Computed values

crystal; space group; system; experiment; method; remark; electron affinity [eV]
Mg2B2O5 (magnesium pyroborate); P-1; (0 1 -1) facet, top layer O, then Mg, from the bulk band edges; -; HSE06; -; 0.7
3R-copper(I) aluminate; -; (11-20) facet, top layer CuAlO2, then CuAlO2, from the bulk band edges; -; r2SCAN; -; 2.4
AgScSnS4; Imma; (0 0 1) facet, top layer Sn2S4, then Ag, from the bulk band edges; -; HSE06; -; 5.4
Ba2NH; R-3m; (10-14) surface, ending in Ba over NH, from the bulk band edges; -; HSE06; -; 0.7
Cu2SiS3; Cmc21; (010) surface, ending in Cu2SiS3 over Cu2SiS3, from the bulk band edges; -; HSE06; -; 3.5
BiF5 (bismuth pentafluoride); I4/m; (1 1 0) facet, top layer F, then F and BiF, from the bulk band edges; -; HSE06; -; 8.1
Sr2GaNbO6; I4/m; (1 0 0) facet, top layer a half layer of O, then a half layer of O and Sr2GaNbO2, from the bulk band edges; -; HSE06; -; 2.7
BaCr2O7 (barium dichromate); C2/c; (0 1 0) facet, top layer 2 O, then 2 O and Cr2O2, from the bulk band edges; -; r2SCAN; -; 5.7
sarcopside-type nickel orthophosphate; -; (1 0 0) facet, top layer O, then NiPO2, from the bulk band edges; -; HSE06; -; 3.8
anti-K2NiF4-type Sr4P2O; -; (1 0 1) facet, top layer SrO, then Sr, from the bulk band edges; -; r2SCAN+rVV10; -; 0.9
RbTbSe2; R-3m; (10-14) surface, ending in Se over RbTb, from the bulk band edges; -; HSE06; 4f levels left out; 2.4
In2O3 (indium sesquioxide); Pbca; (0 0 1) facet, top layer O, then In and O, from the bulk band edges; In2O3 (Ia-3): electron affinity = 4.5 eV; HSE06; -; 4.4
Ba4In6O13; Iba2; (1 0 0) facet, top layer a half layer of O, then O, from the bulk band edges; -; HSE06; -; 4.3
grossite (CA2); -; (1 0 0) facet, top layer a half layer of CaO, then AlO2, from the bulk band edges; -; HSE06; -; 1.1
Cu2GaAlTe4; I-42m; (101) surface, ending in Te over Cu, Te and Al, from the bulk band edges; -; r2SCAN+rVV10; -; 4.8
SrZnNiF6; P-31c; (10-11) facet, top layer F, then F and Ni, from the bulk band edges; -; HSE06; -; 1.8
tetragonal lanthanum oxyfluoride; -; (1 0 1) facet, top layer OF, then La, from the bulk band edges; -; HSE06; -; 0.3
AgInSiSe4; I-4; (1 1 0) facet, top layer a half layer of Se, then In, from the bulk band edges; -; r2SCAN+rVV10; -; 3.9
C20H28N4NiO14; P-1; (0 0 1) facet, top layer H, then H (out of CHO), HN (out of H2N), H (out of H2N), C, CO (out of CHO), H, H and C, from the bulk band edges; -; HSE06; -; 1.1
Ca2PtO4; Pbam; (010) surface, ending in O over Pt, from the bulk band edges; -; r2SCAN; -; 4.5
Ba3MgPtO6; R-3c; (01-12) facet, top layer O, then BaMg, from the bulk band edges; -; r2SCAN; -; 0.7
YAgS2; Pnma; (1 0 0) facet, top layer S, then Y, from the bulk band edges; -; r2SCAN; -; 3.6
MgCdSn2P4; I-4; (110) surface, ending in MgSnP2 over CdSnP2, from the bulk band edges; -; HSE06; -; 3.9
SrAlSiH; P3m1; (11-20) facet, top layer SrAlSiH, then SrAlSiH, from the bulk band edges; -; r2SCAN; -; 3.2